formula & symmetry & method & result \\
\hline
FrCoS₂O₈ & No. 2 & r2SCAN+U & Bader volume averaged over Fr sites 40.9 Å^3; Bader volume averaged over Co sites 7.6 Å^3; Bader volume averaged over S sites 3.5 Å^3; Bader volume averaged over O sites 15.5 Å^3 \\
In₃Hf₄Sc₂N₃ & No. 15 & r2SCAN meta-GGA & Sc 3d partial density of states at the Fermi level per eV per Sc atom 0.37; Hf 5d partial density of states at the Fermi level per eV per Hf atom 0.40; In 5s partial density of states at the Fermi level per eV per In atom 0.025; In 5p partial density of states at the Fermi level per eV per In atom 0.13; N 2p partial density of states at the Fermi level per eV per N atom 0.030 \\
SnAu₂Ca₂ & No. 71 & r2SCAN meta-GGA & D(E_F) with spin-orbit interaction 0.26 per eV per atom \\
FeGdPoO₆ & No. 163 & HSE06 hybrid DFT & computed E_g (direct) 2.79 eV \\
Cs₂PO₄ & No. 11 & r2SCAN+rVV10 & formation energy relative to the convex hull 120 meV atom⁻¹; energy of cohesion 4.53 eV per atom; calculated density 3.89 g cm⁻³ \\
Fe2CoPt9 & P4/mmm & r2SCAN meta-GGA & N(E_F) 0.77 per eV per atom \\
PbSbO₅P & No. 2 & r2SCAN shifted to the HSE06 gap & index of refraction at 589 nm for light polarized 31° from the c-axis 2.01; 589 nm refractive index along an indicatrix axis inclined at 21° to b 2.04; refractive index at 589 nm for light polarized at 34° to a 2.09 \\
Pu2RuPt3Si4 & P-4m2 & r2SCAN meta-GGA & heat of formation -1.03 eV per atom \\